DFT results

compound, case, functional, remark, result
hydrogen interstitial (H_i) in a-In-Ga-Zn-O with In:Ga:Zn = 2:2:1, model 8 (168 atoms/cell), HSE06 hybrid DFT, "a learned potential made the glass; the activation energy is too high, to judge by measurements", "activation energy for long-range migration out of the deepest trap site, charge +1 1.28 eV"
V_O in a-In-Zn-O (In:Zn = 1:1), sample mean, DD-PBE0, a learned potential made the glass; not checked against measurements, "activation energy for long-range migration out of the deepest trap site, charge +2 1.27 eV"
V_O in a-Ga-Zn-O (Ga:Zn = 5:1), model 7 (174 atoms/cell), DD-PBE0, a learned potential made the glass; not checked against measurements; the highest saddle's energy is only estimated, "activation energy for long-range migration out of the deepest trap site, charge +2 1.37 eV"
"O-site vacancy in amorphous quaternary In–Ga–Zn–O, In:Ga:Zn = 10:1:1", model 1 (177 atoms/cell), r2SCAN meta-GGA, a learned potential made the glass; not checked against measurements, "activation energy for long-range migration out of the deepest trap site, charge +2 1.18 eV"
an O vacancy in amorphous InGaZnO4 (cooled at 270 K/ps), 168-atom sample no. 1, DD-PBE0, a learned potential made the glass; not checked against measurements; the highest saddle's energy is only estimated; corrected for the glass's own relaxation, "activation energy for long-range migration out of the deepest trap site, charge +2 1.72 eV"
hydrogen interstitial (H_i) in a-In-Ga-Zn-O with In:Ga:Zn = 5:1:6, model 7 (162 atoms/cell), HISS, "a learned potential made the glass; the activation energy is too high, to judge by measurements", "activation energy for long-range migration out of the deepest trap site, charge +1 1.50 eV"
V_O in a-Ga-Zn-O (Ga:Zn = 1:5), model 4 (150 atoms/cell), HISS, a learned potential made the glass; not checked against measurements; the highest saddle's energy is only estimated, "activation energy for long-range migration out of the deepest trap site, charge +2 1.69 eV"
hydrogen interstitial (H_i) in a-In-Ga-Zn-O with In:Ga:Zn = 2:1:3, model 3 (162 atoms/cell), r2SCAN meta-GGA, "a learned potential made the glass; the activation energy is too high, to judge by measurements", "activation energy for long-range migration out of the deepest trap site, charge +1 1.18 eV"